Within B3LYP-D4/C-PCM, intermediate 2 for water attack cleaving the Si–Ge bond of SiF3–Ge(GeH3)3, a cluster model of SiGe, in aqueous solution (3 further explicit waters, in pure water, associative path; at this point: with the bond broken and a new group on the center) is found to have an internuclear distance of the scissile Si–Ge bond to the leaving group of 4.750 Å, a silicon–oxygen distance in the new bond of 1.585 Å and a ∠(new ligand–central atom–leaving group) of 61 degrees.
Within B3LYP-D4/C-PCM, the second transition state in the aqueous oxidation of the Si-Ge bond of SiH3-GeH3 (a cluster model of SiGe) by H2O2 with HF (3 further explicit waters, etchant at 1 mol/L, its parts already together, multistep oxidation; at this point: Ge-O forms, Si-Ge breaks, O-O breaks and 2 H transfers) is found to have an internuclear distance of the scissile Si–Ge bond to the leaving group of 2.495 Å and a magnitude of the imaginary vibrational frequency of 526 cm⁻¹.